Calculated properties

HISS run on a Ga dangling bond (backed by three N) near the interface of SiO2 on the polar faces of GaN, 0.7 Å into the GaN from interface 1, the Ga face, (0001), of GaN against SiO2, total charge 0, reaction: Ga• + NH3 → Ga-NH2 + H (remark: one path at one site in one model; the dangling bond's spin starts on another atom; the released atom ends up bonded, not free; only one step of a longer route, starting from an intermediate; not checked against measurements) finished: energy change from the isolated neutral dangling bond and gaseous NH3 to the initial state = -1.41 eV, energy at the top of the minimum-energy path relative to the unreacted neutral dangling bond and isolated NH3 = 0.12 eV, FS energy referenced to the separated reactants, neutral dangling bond and gas-phase NH3 = -0.25 eV
HISS run on an As dangling bond (backed by one Al, one Ga and one In) near the interface of Al2O3 on As-terminated In0.5Ga0.5As(001), 1.1 Å into the In0.5Ga0.5As from interface 1, the upper As-terminated (001) face of In0.5Ga0.5As against Al2O3, total charge 0, reaction: among the atoms of As• + NH3, a step that breaks As-As and N-H and forms As-H and As-N (remark: one path at one site in one model; an end point may not be fully relaxed; not checked against measurements) finished: energy change from the isolated neutral dangling bond and gaseous NH3 to the initial state = -0.37 eV, FS energy referenced to the separated reactants, neutral dangling bond and gas-phase NH3 = 0.36 eV